Simulation summary

Within rev-vdW-DF2, CO-precovered Ru(0001) (5.9 CO per nm²) with adsorbed CH3 (in-plane cell area 1.02 nm²) (remark: this method missed its lab check on clean surfaces) is found to have an Ead (negative = bound) of -2.48 eV and an adsorption energy difference from the bare surface (positive if weaker) of 0.00 eV.